initially bare InP(110), after adsorbing 2.7 N per nm², 1.47 nm² cell / r2SCAN+rVV10 (remark: a rebuilt layer, which a real surface needn't reach; from a provisional projection) / mean N-In ICOHP (added N bonded to 2 In and 1 P, with at least one of those over 0.6 Å above it): -3.91 eV / mean N-In bond order ICOBI (added N bonded to 2 In and 1 P, with at least one of those over 0.6 Å above it): 0.58 / mean N-P ICOHP (added N bonded to 2 In and 1 P, with at least one of those over 0.6 Å above it): -11.92 eV / mean N-P bond order ICOBI (added N bonded to 2 In and 1 P, with at least one of those over 0.6 Å above it): 1.30